DFT results

PBEsol on rescaled r2SCAN geometries gives a freestanding NW (wire axis ∥ [111], D = 0.63 nm) of titanium nitride (#225) (Ti12N12 per period, 24 atoms in total) (remark: not checked against measurements) an energy ΔE above the bulk crystalline phase (T = 0 K) of 1.198 eV/atom and an excess energy per unit nominal surface area at 0 K of 3.22 J/m².
detailed balance with unit sticking on optB88-vdW//rev-vdW-DF2 predicts that SiCl4(ads) on W(110) (remark: the same calculation in rev-vdW-DF2 missed its lab check on binding energies) has a log10(k_des/s⁻¹) at 200 °C of 9.8, a log10(k_des/s⁻¹) at 300 °C of 10.8 and a log10(k_des/s⁻¹) at 400 °C of 11.4.
r2SCAN+rVV10 gives the etch step (*O)3Si(OH) + HF(g) + HF(g) → (*O)3SiF + HF(g) + H2O(g) (HF replacing OH, with a second HF as the proton's relay) on amorphous SiO2 surface with 1.4 free OH/nm² (Si center with Si-O distances of 1.62, 1.64, 1.64 and 1.66 Å before reaction, 1.62 Å bond cleaved, 1.45 nm² simulation cell) (remark: one patch of a glass that a learned potential made; one site of one small amorphous model; other bonds change too; the surface is metastable, as it has a lower form) a ΔZPE‡ (relative to the adsorbed state) of -0.07 eV, a ZPE correction to the transition-state energy relative to the separated reactants of 0.12 eV and a vibrational zero-point energy of the separated products relative to that of the separated reactants of 0.03 eV.
PBEsol + non-self-consistent spin-orbit coupling on rescaled r2SCAN geometries gives a freestanding 0.84-nm-thick (111)-oriented thin film of AlPt (#198) (12 atomic layers thick, inequivalent surfaces, Pt termination on top, cleaved 0.87 Å above the next Al plane, current in the [1-21] direction at 300 K) (remark: not checked against measurements) a ballistic conductance per width G/W at -0.2 eV relative to the Fermi level of 3.49 G₀/nm, a ballistic conductance per width G/W at -0.1 eV relative to the Fermi level of 3.12 G₀/nm, a ballistic conductance per width G/W at +0.1 eV relative to the Fermi level of 2.22 G₀/nm and a ballistic conductance per width G/W at +0.2 eV relative to the Fermi level of 2.27 G₀/nm.
a collision-limit estimate on PBE0-D3(BJ) with Lindemann falloff predicts that the gas-phase reaction Al(dmap)I2 → Al(CH3NCH2CH(CH3)O)I2 + CH3 (dmap: 1-dimethylamino-2-propoxide) (remark: not checked against measurements) has an upper-limit log10 k (k in s⁻¹) at 300 °C with 100 Pa of N2 as bath gas of -8.4.
HSE06 on r2SCAN geometries predicts that an O atom (bonded to 1 In, 1 Ga and 1 Zn; 3.89 Å from the defect) at an O vacancy holding one H (charge +1; as H on metal; the missing O was bonded to 2 Ga and 1 Zn; nearest metals Ga at 1.7 Å, Zn at 1.8 Å, Ga at 2.1 Å, Zn at 3.6 Å and In at 3.6 Å) in non-crystalline InGaZnO4 formed by cooling at 3 kelvin per picosecond (remark: such values missed their lab check; a learned potential made the glass; includes a lasting rearrangement of the glass) has a ¹⁷O C_Q of 5.13 MHz.
transition-state theory on rev-vdW-DF2//r2SCAN+rVV10 gives MoO2Cl2 adsorbed on a full inhibitor layer of trimethoxy(propyl)silane (bound by Si(nPr)(OMe)3 + H* → SiC5H13O2* + CH4O; 1.6 per nm²), less one molecule per cell, on amorphous Ta2O5 with 4.7×10¹⁴ OH/cm² (1.27 nm² surface unit cell) (remark: not checked against measurements; one patch of a glass that a learned potential made; the slab has a lower form; with estimated vibrations) an Arrhenius activation energy Ea,des for desorption of the intact molecule, T = 400 °C of 0.96 eV, a log10 of the rate coefficient for molecular desorption in s⁻¹ at 250 °C of 8.6, a log10 of the rate coefficient for molecular desorption in s⁻¹ at 400 °C of 10.6 and a log10 of the rate coefficient for molecular desorption in s⁻¹ at 550 °C of 11.9.
r2SCAN+rVV10 gives H2 adsorbed on a full inhibitor layer of acetylacetone (enol) (bound by Hacac → C5H7O2* + ½ H2; 3.3 per nm²) on bare Mo(110) slab (1.54 nm² surface unit cell) a shortest H(molecule)–H(surface) distance of 2.52 angstrom and a net QTAIM (Bader) charge of the adsorbed species of 0.00 e.
DFT-PBEsol predicts that Ni3Ta (#59) (DFT-r2SCAN optimised structure, a0 < c0 < b0) has a vF (Fermi-surface average) of 3.39 ×10⁵ m/s.
scalar-relativistic ωB97M-V predicts that the isolated neutral Pd–Pt diatomic system (lowest electronic state found, classical scattering, repulsive part of the potential, vs. center-of-mass energy) (remark: not checked against measurements) has a σMT(E = 100 eV) of 5.26 Å², a σMT(E = 300 eV) of 3.47 Å², a σMT(E = 1000 eV) of 2.05 Å² and a σMT(E = 3000 eV) of 1.17 Å².
transition-state theory on rev-vdW-DF2//r2SCAN+rVV10 gives the reaction N-[C3H7Cl2Si]* + HfCp(NMe2)3 → N-Hf(C5H5)(NMe2)2* + [C3H7Cl2Si]NMe2 (HfCp(NMe2)3 = (cyclopentadienyl)tris(dimethylamido)hafnium) at a full inhibitor layer of trichloro(propyl)silane (bound by Si(nPr)Cl3 + H* → SiC3H7Cl2* + HCl; 2.6 per nm²), less one molecule per cell, on amorphous Si3N4 surface with 4.3 NH2 nm⁻² and 4.3 NH nm⁻² (in-plane cell area 1.16 nm², pressure of the gas 10 Pa) (remark: not checked against measurements; from a constrained structure, not a true saddle; its edge-sharing tetrahedra may be unusually reactive; one patch of a glass that a learned potential made; the slab has a lower form; with estimated vibrations) a log10[k(250 °C)/s⁻¹] for the adsorbed precursor state reacting of -29.1.
rev-vdW-DF2 predicts that the reaction TaH3Cp2* → TaH3(Cp)* + (Cp)* on Si-terminated TaSi2(10-12) (remark: this method missed its lab check; it probably has a faster way to split; DFT didn't follow the whole path) has an activation energy from the adsorbed reactant of 0.88 eV and an ETS − E(gas-phase reactant) of -0.50 eV.
HSE06 ΔSCF on r2SCAN+rVV10 geometries predicts that a C atom (bonded to 3 H and C) of intact adsorbed EtOH on clean InP(110) (surface concentration Γ = 0.68 nm⁻²) (remark: its lab check passed, but had no case like this) has a C 1s BE (vs. E_vac of the adsorbate-free surface, one-point calibration to experiment) of 290.24 eV.
harmonic transition-state theory on r2SCAN+rVV10//rev-vdW-DF2 gives CH3C(CH2)CH3(ads) → CH3C(CH2)CH2(ads) + H(ads) on Al-terminated θ-phase CuAl2(001) (remark: the same calculation in rev-vdW-DF2 missed its lab check on barriers) a log10 of the forward rate constant in s⁻¹ at 200 °C of 1.2, a log10 of the forward rate constant in s⁻¹ at 300 °C of 3.4, a log10 of the forward rate constant in s⁻¹ at 400 °C of 5.0, a base-10 logarithm of the per-site reverse rate constant in s⁻¹ at 300 °C and unit coverages of 5.2 and a reactive sticking coefficient at 300 °C (log10) of -4.2.
PBEsol ΔSCF on r2SCAN+rVV10 geometries predicts that a surface Si atom (bonded to Cl and 2 Si, and to Cl of the adsorbate; 1.6 Å below the adsorbate-free surface's top heavy atom) beside reacted Cl2 (split into 2 × Cl (on Si)) on Si(100)-(2×1):Cl with Cl–Si–Si–Cl dimers (surface concentration Γ = 0.85 nm⁻²) (remark: other products may be lower) has a Si 2p3/2 BE (vs. E_vac of the adsorbate-free surface, one-point calibration to experiment) of 106.85 eV and a Si 2p3/2 CLS relative to the substrate component of 1.84 eV.
ωB97M-V//r2SCAN+rVV10 gives H2S adsorbed on bare monoclinic HfO2(001) (coverage 0.95 per nm², reacted: split into SH (on Hf) and H (on O), 1 S-H bond opened) (remark: not checked against measurements; the surface is metastable, as it has a lower form; other products may be lower) an energy change on reactive adsorption of the gas-phase molecule (negative if exothermic) of -2.42 eV.